crystal & system & method & remark & distance from Ga to its nearest bonded N neighbour [angstrom] & maximum Ga–N bond length [angstrom] & r(Ga_surf–F_ads) [angstrom] \\
\hline
bare GaN(10-10) & surface Ga atom (bonded to 3 N, and to F of the adsorbate; 0.2 Å above the adsorbate-free surface's top heavy atom; one of 3 alike) beside reacted NF3 (split into N2 (with N from the slab, on Ga) and 3 × F (on Ga)), coverage 1.01 per nm² & r2SCAN+rVV10 & other products may be lower & 1.91 & 2.17 & 1.74 \\